Calculated properties

MS0 gives Fe₆Mn₂Co (R3̄, #148) (remark: doubtful: it includes the strain energy of another functional's geometry) an energy of mixing from Fe2Co and Fe2Mn in the P-3m1 structure of 6.367 meV/atom.